DFT results

Measurements on AlAgS2 (chalcopyrite, I-42d) find a band gap of 3.13 eV. When rhombohedral AlAgS2 [R-3m] is calculated with r2SCAN+rVV10, the calculated direct band gap is 2.52 eV.
When BaCu2SnTe4 [Ama2] is calculated with HSE06, the calculated direct band gap is 1.33 eV.
When rhombohedral RbBr2Cl [R3m] is calculated with HSE06, the calculated direct band gap is 3.54 eV.
We ran r2SCAN+rVV10 on monoclinic Sc2YSe3Cl3 [P2/c] and found that its calculated direct band gap is 2.04 eV.
When monoclinic GaZnGeP3 [Cm] is calculated with HSE06, the calculated direct band gap is 1.49 eV, the ρ is 4.11 g cm⁻³ and the formation energy with respect to competing phases is 16 meV/atom.
We ran r2SCAN+D4 on monoclinic BiO4I [P21/c] and found that its calculated direct band gap is 3.19 eV.
We ran HSE06 on trigonal AlCaSiH [P3m1] and found that its calculated direct band gap is 1.70 eV and its ρ is 2.29 g cm⁻³.
When monoclinic NbO4Cl [P21] is calculated with HSE06, the calculated direct band gap is 3.19 eV.